Calculated properties

When orthorhombic Cd3PbSe4 (No. 47) is calculated with MS-PBEl, the density of states within about 0.2 eV of the Fermi energy is 0.110 states/eV per atom.
When trigonal GaB2NAs2 (No. 156) (at 6 GPa) is calculated with MS0, the volume is 12.6 Å³/atom.